formula	symmetry	case	method	remark	result
gas-phase reaction Hf(CH3O)(MeCp)2(CH3) + cyclo[NHSiH2NHSiH2] → Hf(NHSiH2NHSiH2(cyclo[C(CH3)CHCHCHCH]))(CH3O)(MeCp)(CH3)	-	second reactant: a molecular model of a silazane ring of two Si; surface modeled: silicon nitride	transition-state theory with Eckart tunneling on ωB97M-V//ωB97X-D3(BJ)	not checked against measurements; another of the model's groups binds in the highest saddle, which may lie too low; a structure keeps a stray imaginary mode; part of the path wasn't followed, so the barrier may be higher	log10 k_HPL at 100 °C (k in cm³/molecule/s) -29.4; log10 k_HPL at 200 °C (k in cm³/molecule/s) -26.7; log10 k_HPL at 300 °C (k in cm³/molecule/s) -24.8; log10 k_HPL at 400 °C (k in cm³/molecule/s) -23.5
layered hexagonal phase of AlN containing magnesium at 16.7% and titanium at 16.7% of the cation sites, constrained to stay flat	-	in-plane cell vectors of the wurtzite phase's (0001) plane scaled by -3% biaxial strain, one special quasi-random Al₃₂Mg₈Ti₈N₄₈ cell	DFT (PBEsol)	not checked against measurements	relative energy (wurtzite film = 0) 460.3 meV per formula unit
bare TiN(100)	-	surface Ti atom (bonded to 5 N, and to Cl of the adsorbate; 0.1 Å below the adsorbate-free surface's top heavy atom; one of 2 alike) beside reacted SiMe2Cl2 (split into C2H6ClSi (on Ti) and Cl (on Ti)), coverage 0.86 per nm²	r²SCAN+rVV10	other products may be lower	smallest bonded Ti–N distance 2.08 angstrom; longest Ti–N bond length 2.13 angstrom; Ti–Cl bond length to the adsorbate 2.59 angstrom
cubic ruthenium monosilicide	Pm3̄m	vacancy-mediated migration of W, Si-site substitutional–vacancy pair, vacancy also on the Si site	DFT (r2SCAN)	not checked against measurements; may not be converged with the cell's size	binding energy of the solute–vacancy pair (positive values mean binding) 0.49 eV
diamond (carbon)	-	nitrogen-vacancy (NV) center (N_C–V_C), total magnetic moment 0 μB for q = +1 and 1 μB for q = 0	hybrid DFT (HSE06)	may be a broken-symmetry spin state; such values missed their lab check	energy released on relaxing charge state +1 from the equilibrium geometry of charge state 0 to its own 0.12 eV; Huang–Rhys factor S for relaxation in charge state +1 from the geometry of charge state 0 1.5; ħω_eff, charge state q = +1, along the +1/0 configuration coordinate 81 meV; energy released on relaxing charge state 0 from the equilibrium geometry of charge state +1 to its own 0.13 eV; Huang–Rhys factor S for relaxation in charge state 0 from the geometry of charge state +1 1.5; ħω_eff, charge state q = 0, along the +1/0 configuration coordinate 84 meV
hafnium zirconate	Pc	complex formed by W on the Hf site and interstitial H (W_Hf–Hᵢ), net spin moment: 1 μB for charge 0, 2 μB for charge -1, metastable defect configuration for charge 0	r²SCAN + one-dimensional multiphonon theory with HSE06 coupling	from an extrapolated curve; such values missed their lab check badly, and real capture can be far faster	direct non-radiative multiphonon capture cross-section for electrons at 300 K, defect initially in charge state 0 5.7e-15 cm²
surface reaction H₂O_ads → OH_ads + H_ads on Mo(110) with 1.7 × 10¹⁴ cm⁻² of preadsorbed C₆H₆	-	lateral cell area: 1.75 nm²	harmonic transition-state theory on RPBE//rev-vdW-DF2	-	log10 k_f(200 °C) in s⁻¹ 8.0; log10 k_f(300 °C) in s⁻¹ 8.8; log10 k_f(400 °C) in s⁻¹ 9.3; log10 of the site-normalized backward rate constant in s⁻¹ at unit coverages, 300 °C -0.3
the gas-phase ligand exchange SiHCl3 + In(CH3)3 → SiCl3CH3 + InH(CH3)2	-	-	r²SCAN-D4//ωB97X-D3(BJ)	not checked against measurements	heat of reaction ΔH at 298 K -45.3 kJ/mol
the gas-phase dissociative ionization e⁻ + V(OMe)3 → V(OMe)2 + OCH3⁺ (rearranged) + 2 e⁻	-	-	CCSD(T)//ωB97X-D3(BJ)	not checked against measurements	0 K thermochemical threshold energy 10.69 eV
OH-terminated amorphous Al₂O₃ (7.2 OH nm⁻²)	-	C atom (bonded to H and 2 N; one of 2 alike) of intact adsorbed 1,2,4-triazole, surface concentration Γ = 0.90 nm⁻²	r²SCAN ΔSCF on r²SCAN+rVV10 geometries	not checked against measurements; one small patch, and a learned potential made the glass; the surface is metastable, as it has a lower form; less sure, as electrons probably drifted into a level that the hole pulls down	core-level C 1s binding-energy shift (relative to C bonded to H and 2 N in gaseous triazole, a mean over 2 such atoms) -0.34 eV; final-state (screening) part of the C 1s shift (relative to C bonded to H and 2 N in gaseous triazole, a mean over 2 such atoms) -1.03 eV
amorphous In-Ga-Zn oxide (In:Ga:Zn = 10:1:1)	-	O atom (bonded to 4 In; 3.29 Å from the defect) at an O vacancy with one H 3.6 Å away (charge -1; as H on metal; the missing O was bonded to 3 In and 1 Zn; the metals nearest to the vacant site are In at 1.7 Å, In at 2.0 Å, In at 2.3 Å, In at 3.5 Å and In at 3.9 Å)	LAK on r²SCAN geometries	such values missed their lab check; a learned potential made the glass; it may ionize in a larger cell; metals trap two of the electrons, and in HSE06 such forms are almost never as stable as charge +1	electric quadrupole coupling constant C_Q of the O-17 nucleus -2.34 MHz
wurtzite ZnO containing 25 at.% cadmium relative to total cations	-	(0001) film, +2% biaxial strain, Zn₃₆Cd₁₂O₄₈ SQS cell, homogeneous polarization switching via the h-BN-like structure	HSE06 on r²SCAN+rVV10 geometries	-	calculated energy band gap (at the transition state) 2.24 eV
Ta(CH₂) adsorbed on the N-terminated (101̄1) surface of ε-TaN	-	-	optB88-vdW//rev-vdW-DF2	the same calculation in rev-vdW-DF2 missed its lab check	formation energy, ΔE_form, using solid Ta, CH₄ gas and H₂ gas as references 1.20 eV
amorphous indium zinc oxide with an atomic In:Zn ratio of 1:5	-	Zn atom (bonded to 4 O; 3.73 Å from the defect) at an O vacancy holding two H (charge +2; as one H on metal and a hydroxyl; the missing O was bonded to 4 Zn; nearest metals Zn at 1.9 Å, Zn at 2.0 Å, Zn at 2.2 Å, Zn at 2.4 Å and Zn at 2.7 Å)	HSE06 on r²SCAN geometries	such values missed their lab check; a learned potential made the glass	⁶⁷Zn quadrupolar coupling constant C_Q 29.6 MHz
α-cristobalite SiO2(101) with 4.9 single silanols per nm²	-	etch step (*NH)SiF(CH3)2 + HCl(g) → *NH2 + SiClF(CH3)2(g) (HCl breaking the last Si-N back bond), 1.63 nm² cell	HSE06-D3(BJ)//r²SCAN+rVV10 with a ωB97M-V cluster correction	r2SCAN+rVV10 missed its lab check on barriers; a higher saddle may lie on the way; the saddle covers only a later part of the step; the saddle covers only part of the step	activation energy of the reverse reaction starting from the adsorbed products 0.67 eV
amorphous indium zinc oxide with an atomic In:Zn ratio of 1:2	-	O atom (bonded to 2 In and 2 Zn at 2.00 to 2.18 Å), quenched structure 6, no defects	r²SCAN with semicore states	such values missed their lab check; a learned potential made the glass	electric quadrupole coupling constant C_Q of the O-17 nucleus -3.25 MHz